## slab of Si(110) whose top-layer atoms are each capped with one F, etch step (*Si)(*SiF)2SiF + H2O(g) + H2O(g) → (*Si)(*SiF)2Si(OH) + HF(g) + H2O(g) (H2O replacing F, with a second H2O as the proton's relay), simulation box with 1.25 nm² in-plane area
transition-state theory on HSE06-D3(BJ)//r2SCAN+rVV10 with a CCSD(T) cluster correction results
remark: r2SCAN+rVV10 missed its lab check on barriers; a higher saddle may lie on the way; the products lie above the transition state
log10(k/s⁻¹) for barrier crossing from the adsorbed state at 25 °C: -3.8
log10(k/s⁻¹) for barrier crossing from the adsorbed state at 250 °C: 2.9
log10(k/s⁻¹) for barrier crossing from the adsorbed state at 600 °C: 6.4

## a-SiO2 with a free-OH surface coverage of 1.4 groups/nm², etch step (*O)3Si(OH) + HF(g) + HF(g) → (*O)3SiF + HF(g) + H2O(g) (HF replacing OH, with a second HF as the proton's relay), four-coordinate Si site, Si-O = 1.62/1.63/1.65/1.66 Å in the initial state, 1.62 Å bond dissociates, 1.45 nm² periodic cell
transition-state theory on RPBE//r2SCAN+rVV10 results
remark: r2SCAN+rVV10 missed its lab check on barriers; a higher saddle may lie on the way; one patch of a glass that a learned potential made; one site of one small amorphous model; the surface is metastable, as it has a lower form
log10(k/s⁻¹) for barrier crossing from the adsorbed state at 25 °C: -2.1
log10(k/s⁻¹) for barrier crossing from the adsorbed state at 250 °C: 4.8
log10(k/s⁻¹) for barrier crossing from the adsorbed state at 600 °C: 8.5

## otherwise H-covered Si(110), reaction Si2H6(g) → SiH3* + SiH3* (dissociative adsorption; SiH3 goes to the Ge atom and SiH3 to the Si atom) at two bonded surface atoms (bare Si and bare Ge), 1.25 nm² cell
transition-state theory on r2SCAN+rVV10 results
remark: this method missed its lab check on barriers
log10(k/s⁻¹) from the adsorbed state at 800 °C: 9.7
log10(k/s⁻¹) from the adsorbed state at 1000 °C: 10.0

## GaN(000-1):H, reaction H* + H* → H2(g) (recombinative desorption) at two neighbouring top atoms (N-H and N-H), H coverage of 3/4 monolayer, surface supercell of 1.05 nm²
transition-state theory on HSE06-D3(BJ)//r2SCAN+rVV10 results
remark: r2SCAN+rVV10 missed its lab check on barriers; a lower path may exist; a spin crossing wasn't calculated; an unconfirmed saddle
log k (base 10, s⁻¹), 700 °C: -13.7
log k (base 10, s⁻¹), 900 °C: -8.8
log k (base 10, s⁻¹), 1100 °C: -5.3

## clean Si(001)-2×1, strained by +1.5% in its plane, reaction C (second layer) + Si (top layer) → C (top layer) + Si (second layer) (direct exchange between the top two layers; the two bonded atoms swap places directly, with no adatom or vacancy to help), 2.44 nm² cell
transition-state theory on RPBE//r2SCAN+rVV10 results
remark: not checked against measurements
log₁₀ of the first-order rate constant for crossing the barrier from an intermediate, in s⁻¹, at 400 °C: 1.2
log₁₀ of the first-order rate constant for crossing the barrier from an intermediate, in s⁻¹, at 600 °C: 3.9
log₁₀ of the first-order rate constant for crossing the barrier from an intermediate, in s⁻¹, at 800 °C: 5.7
log₁₀ of the first-order rate constant for crossing the barrier from an intermediate, in s⁻¹, at 1000 °C: 6.9

## otherwise hydrogen-covered InN(0001) surface, reaction GaH(g) + NH2* → NH(GaH2)* (insertion in a surface bond) at a surface In atom, 75% H coverage of the top-layer atoms, H bonded to a neighbouring In, lateral cell area 1.30 nm²
transition-state theory on rev-vdW-DF2//r2SCAN+rVV10 results
remark: not checked against measurements; a lower path may exist; the surface rearranged as it relaxed
log10(k/s⁻¹) from the adsorbed state at 400 °C: -4.3
log10(k/s⁻¹) from the adsorbed state at 550 °C: -1.1
log10(k/s⁻¹) from the adsorbed state at 700 °C: 1.2

## otherwise H-covered Ge(001)-2×1, strained by −3.0% in its plane, reaction Cl* + H* → HCl(g) (recombinative desorption) with one atom from each of two neighbouring top atoms that aren't dimerised (GeH-Cl and GeH-H), 2.41 nm² cell
transition-state theory on r2SCAN+rVV10 results
remark: this method missed its lab check on barriers; a lower path may exist
log k (base 10, s⁻¹), 300 °C: -2.7
log k (base 10, s⁻¹), 400 °C: -0.3
log k (base 10, s⁻¹), 500 °C: 1.5

## otherwise clean Si(001)-2×1, with one P atom just under the site, reaction SiH2* → SiH* + H* (decomposition of an adsorbed fragment; the group's H moves to a surface Si atom that is bonded to its site) bridging neighbouring atoms of two dimers in one row (Si and Si), 2.36 nm² cell
transition-state theory on RPBE//r2SCAN+rVV10 results
remark: r2SCAN+rVV10 missed its lab check on barriers
log k (base 10, s⁻¹), 400 °C: 7.3
log k (base 10, s⁻¹), 600 °C: 8.6
log k (base 10, s⁻¹), 800 °C: 9.4
log k (base 10, s⁻¹), 1000 °C: 10.0